DFT results

| formula | symmetry | method | result |
|---|---|---|---|
| Pt2ZnAl | P4/mmm | DFT-r2SCAN | Bader volume averaged over Pt sites 20.8 Å3; Bader volume averaged over Zn sites 10.9 Å3; Bader volume averaged over Al sites 4.5 Å3 |
| NiMnIO₆ | C2/c, #15 | r2SCAN+U | Bader volume averaged over Ni sites 8.2 Å3; Bader volume averaged over Mn sites 8.6 Å3; Bader volume averaged over I sites 8.4 Å3; Bader volume averaged over O sites 11.9 Å3 |
| Ca₂Zn₄Ga₃Si | P4̄m2, #115 | DFT-r2SCAN | Bader volume averaged over Ca sites 14.2 Å3; Bader volume averaged over Zn sites 18.0 Å3; Bader volume averaged over Ga sites 21.0 Å3; Bader volume averaged over Si sites 21.8 Å3 |
| Cs4Y2O4(O2) | C2/m | DFT-r2SCAN | Bader volume averaged over Cs sites 32.7 Å3; Bader volume averaged over Y sites 13.7 Å3; Bader volume averaged over O sites 16.6 Å3 |